Simulation summary

We ran PBE+D3 on an isolated sheet of monoclinic SnSSe (space group P2₁/m) (2-layer-thick film) and found that its cleavage energy E_cl is 0.3 J/m².